Computed values

Q: What does DLPNO-CCSD(T)/CBS//B3LYP-D4 plus ωB97M-V/SMD solvation give for the aqueous cleavage of the Si-O bond of Si(OH)2F-OH by H2F3⁻ (3 further explicit waters, etchant at 1 mol/L, associative path) (remark: this method missed its lab check)?
A: The G(product complex) − G(separated reactants) at 25 °C is -21.3 kJ/mol.

Task: estimate the DLPNO-CCSD(T)/CBS//B3LYP-D4 plus ωB97M-V/SMD solvation result for Si-Si scission by OH⁻(aq) (Si model cluster: SiH(SiH3)2-SiH3) (plus 4 explicit H2O, etchant conc. 1 M, proceeding associatively) (remark: this method missed its lab check).
Answer: G(product complex) − G(separated reactants) at 25 °C -57.4 kJ/mol

Task: estimate the DLPNO-CCSD(T)/CBS//B3LYP-D4 plus ωB97M-V/SMD solvation result for B–N bond breaking in the BN model cluster B(NH2)2–NHB(NH2)2 by HF in water (plus 3 explicit H2O, etchant conc. 1 M, proceeding associatively) (remark: this method missed its lab check).
Answer: G(product complex) − G(separated reactants) at 25 °C -42.4 kJ/mol

Q: What does PBE0-D3(BJ)/SMD//B3LYP-D4 give for aqueous Si-Ge scission with HF as the etching species (Si(GeH3)(OH)2-GeH3 cluster for SiGe) (plus 6 explicit H2O, etchant conc. 1 M, proceeding associatively) (remark: this method missed its lab check)?
A: The G(product complex) − G(separated reactants) at 25 °C is -77.7 kJ/mol.

Task: estimate the PBE0-D3(BJ)/SMD//B3LYP-D4 result for Ge-Ge bond cleavage in Ge(GeH3)(OH)2-GeH3 (a cluster model of germanium) by OH⁻ in aqueous solution (plus 2 explicit H2O, etchant conc. 1 M, proceeding associatively) (remark: this method missed its lab check).
Answer: G(product complex) − G(separated reactants) at 25 °C -1.2 kJ/mol